P₂Sn (Pa3̄) was studied in PBEsol, where its formation energy from the elements equals -0.03 eV per atom.